compound	symmetry	theory	result
rhombohedral Zn3In2Se6	R3	DFT-PBEsol	mean atomic volume 25.0 A^3/atom
cubic IrAl2	Fm-3m	DFT-r2SCAN	enthalpy of formation -0.78 eV/atom